Computed values

Formula	Space group	Functional	Result
Al8PAs6Sb	Pmm2	r²SCAN	cell length a 8.082 Å; b-axis lattice constant 8.086 Å; c 5.709 Å
Bi₂Hg	P-3m1	PBEsol+D3(BJ)	density of states N(E) averaged over approximately E_F ± 0.2 eV 0.312 states/eV per atom